Simulation summary

When Mo on Si's site in 4H-SiC [P63mc] is calculated with the study of a defect (r2SCAN, against HSE06's band edges), the energy of formation of the defect with the Fermi energy at the gap centre, in the growth limit that favours it is 3.56 eV and the mid-gap defect formation energy minimised over sites and allowed chemical potentials is 3.56 eV.